First-principles data

According to HSE06 hybrid DFT, Ba2AgAuP2 in P-6m2 has a calculated Eg of 0.12 eV.
According to r2SCAN+U, farringtonite-type Co3(PO4)2 in P21/c has an average QTAIM atomic volume of Co of 10.6 Å3, an average QTAIM atomic volume of P of 2.8 Å3 and an average QTAIM atomic volume of O of 15.1 Å3.
According to r2SCAN meta-GGA, BaCa2 in Immm (remark: metallic, and in good metals electrons carry most of the heat) has a ratio of bulk modulus to shear modulus of 1.90, a speed of sound (longitudinal) of 3.04 km/s, a shear sound velocity of 1.69 km/s, a Debye-averaged speed of sound of 1.88 km/s, a T_Debye of 152 K and a κph,min of 0.26 W/(m K).
According to r2SCAN meta-GGA, Ca2AlNbO6 in I4/m has an electron density-of-states effective mass of 3.9 m_e, an effective density of states for electrons at room temperature of 1.9e+20 per cm³, an energy separation to the next conduction band of 0.00 eV, a mh of 2.0 m_e, a DOS effective mass m*_DOS (holes) of 7.5 m_e and a VB effective density of states at room temperature of 5.1e+20 per cm³.
According to r2SCAN meta-GGA, LaRhCuGaSn in P4/nmm has a principal EFG component Vzz at the La site of 7.70 ×10²¹ V/m², an asymmetry parameter of the electric field gradient at La of 0.00, a modulus of the lanthanum nuclear quadrupole coupling e²Qq/h of 38.3 MHz, a highest NQR transition frequency for La of 8.22 MHz, a principal EFG component Vzz at the Cu site of 4.17 ×10²¹ V/m² and an asymmetry parameter of the electric field gradient at Cu of 0.00.
At the r2SCAN+rVV10 level, C19H18O in C2 shows an electron density-of-states effective mass of 7.1 m_e, an effective density of states for electrons at room temperature of 4.7e+20 per cm³, an energy separation to the next conduction band of 0.81 eV, a mh of 6.0 m_e, a DOS effective mass m*_DOS (holes) of 7.5 m_e and a VB effective density of states at room temperature of 5.1e+20 per cm³.
According to r2SCAN+U+rVV10, KCdCrCl6 in P-31c has an electron density-of-states effective mass of 20 m_e, an effective density of states for electrons at room temperature of 2.2e+21 per cm³, a CB1–CB2 separation within the CBM spin channel of 0.00 eV, a mh of 11 m_e, a DOS effective mass m*_DOS (holes) of 7.8 m_e and a VB effective density of states at room temperature of 5.4e+20 per cm³.
According to r2SCAN meta-GGA, Ba2Au6GaGe in Immm has a CIELAB lightness L* of 76, a CIELAB a* of 2, a color parameter b* of 11 and a CIE 1976 a,b chroma of 11.
At the r2SCAN+U level, Sr2CoGaO5 in Cmc2_1 shows a mean Co spin moment together with the spin it induces in its surroundings of 4 μB.
According to r2SCAN meta-GGA, ordered Hf0.5Zr1.5Pt in P4mm has an unscreened plasma frequency of 4.95 eV, a Fermi-surface rms average of vF of 6.27 ×10⁵ m/s, a bulk resistivity × electron mean free path of 12.9 ×10⁻¹⁶ Ω m², an ωp,min of 4.42 eV, a plasma frequency along the direction where it is highest of 5.20 eV and a resistivity–mean free path product along the best axis of 11.8 ×10⁻¹⁶ Ω m².
According to r2SCAN+rVV10, C12H11ClN2O in P21 has a shear modulus μ of 4.5 GPa, a Young's modulus of 11.8 GPa, a transverse contraction ratio of 0.32, a ρ_calc of 1.49 g/cc, a bulk modulus −V(∂P/∂V) of 9.0 GPa and a universal elastic anisotropy (AU) of 3.8.
According to r2SCAN meta-GGA, KIr(PO4)2 in C2/m has an average Bader charge of K of 0.91 e, an average Bader charge of Ir of 2.20 e, an average Bader charge of P of 3.85 e and an average Bader charge of O of -1.35 e.
According to r2SCAN meta-GGA, CuVF6 in P-1 has a C11 of 65.5 GPa, a C12 of -1.0 GPa, a C13 of 33.4 GPa, a C22 of 42.4 GPa, a C23 of 22.5 GPa and a C33 of 95.1 GPa.
According to r2SCAN+rVV10, LuSeAt in Pmmn has an in-plane electron mass of 0.56 m_e, an electron density-of-states effective mass of 1.2 m_e, an effective density of states for electrons at room temperature of 3.3e+19 per cm³, an energy separation to the next conduction band of 0.00 eV, a mh of 0.45 m_e and an in-plane hole effective mass m*h,∥ of 0.36 m_e.
According to r2SCAN meta-GGA, Ra2YNbO6 in Fm-3m has a ΔEf of -3.33 eV per atom.
At the r2SCAN meta-GGA level, Sc6AsP2Te3 in C2/m shows a shear modulus μ of 55.0 GPa, a Young's modulus of 135 GPa, a transverse contraction ratio of 0.22, a ρ_calc of 4.91 g/cc, a bulk modulus −V(∂P/∂V) of 81.6 GPa and a universal elastic anisotropy (AU) of 0.37.
At the r2SCAN meta-GGA level, Zr2Nb4In3C3 in C2/c shows a Fermi-level density of states of 0.34 per eV per atom.
According to r2SCAN meta-GGA, Cu3MgScSe4 in P-43m has a shear modulus μ of 23.5 GPa, a Young's modulus of 62.8 GPa, a transverse contraction ratio of 0.33, a ρ_calc of 4.86 g/cc, a bulk modulus −V(∂P/∂V) of 63.0 GPa and a universal elastic anisotropy (AU) of 0.02.
At the r2SCAN meta-GGA level, Nb2VSb in Ama2 shows a calculated Eg of 0.00 eV.
According to r2SCAN meta-GGA, VRuRhAl in F-43m has an absorptive part of the interband relative permittivity at 3 eV of 27 and an absorptive part of the interband relative permittivity at 5 eV of 9.2.
According to r2SCAN meta-GGA, La2InGa in Fm-3m has a reflectivity at 450 nm of 59 %, a reflectivity at 550 nm of 63 %, a reflectivity at 633 nm of 58 % and a reflectivity at 650 nm of 57 %.
According to r2SCAN+rVV10, Pb2Br3F in C2/m has a ΔEf of -1.39 eV per atom.
At the HSE06 hybrid DFT level, AuSnSe in Pnma shows a calculated band-gap energy (incl. SOC) of 0.00 eV.
According to r2SCAN meta-GGA, AgZn4Al2 in R-3m has an unscreened plasma frequency of 8.47 eV, a Fermi-surface rms average of vF of 12.2 ×10⁵ m/s, a bulk resistivity × electron mean free path of 8.83 ×10⁻¹⁶ Ω m², an ωp,min of 8.11 eV, a plasma frequency along the direction where it is highest of 9.16 eV and a resistivity–mean free path product along the best axis of 8.72 ×10⁻¹⁶ Ω m².
At the r2SCAN meta-GGA level, Ag15InGa4 in P4/mmm shows an absorptive part of the interband relative permittivity at 0.5 eV of 47, an absorptive part of the interband relative permittivity at 0.75 eV of 26, an absorptive part of the interband relative permittivity at 1 eV of 34, an absorptive part of the interband relative permittivity at 1.25 eV of 25, an absorptive part of the interband relative permittivity at 1.5 eV of 12 and an absorptive part of the interband relative permittivity at 2 eV of 4.6.
According to r2SCAN meta-GGA, SrZn2F7 in Cmmm has a μ_Zn of 0.15 μB.
According to r2SCAN meta-GGA, La2Rh4Ga3 in Cmce has a ΔEf of -0.87 eV per atom.
According to r2SCAN+rVV10, Tl2YAcSe4 in P2/m has an E_above_hull of 37 meV/atom, an atomization energy per atom of 4.56 eV per atom, a ρ_calc of 6.92 g/cc and a formation energy with SOC of -1.563 eV per atom.
According to r2SCAN meta-GGA, Ca2Sc2Ge2O in I4/mmm has a ρλ along the worst axis of 160 ×10⁻¹⁶ Ω m².
At the r2SCAN meta-GGA level, Au5Zn in Cmmm shows a cell volume per atom of 17.0 Å^3/atom.
According to r2SCAN+U, PrFeGe2O7 in P21/c has an average QTAIM atomic volume of Pr of 16.4 Å3, an average QTAIM atomic volume of Fe of 8.7 Å3, an average QTAIM atomic volume of Ge of 7.9 Å3 and an average QTAIM atomic volume of O of 14.2 Å3.
At the r2SCAN+rVV10 level, Cs2Pb2TeSe2 in C2/m shows a first-neighbor distance r(Pb–Se) of 2.83 Å, a first-neighbor distance r(Pb–Te) of 2.96 Å and a first-neighbor distance r(Cs–Se) of 3.60 Å.